Computed values

At the PBEsol level, the band of the bend of OH bonded to Si (mixed with the motion of the slab's own bonds; the lower in wavenumber of 2 such; one mode per cell) at the reacting site after the step O-HfCl3* + N2H4 → O-HfCl2(NHNH2)* + HCl (earlier: HfCl4 binds at O-H and loses Cl as HCl) on α-cristobalite SiO2(101) with 4.9 single silanols per nm² (1.6 nm² cell) (remark: not checked against measurements; another conformer than in r2SCAN+rVV10; the product may have lower forms; less sure, as it couples to atoms that were held; rough, from few k-points) shows an infrared intensity (per cell, summed over both in-plane directions) of 6.0 km/mol.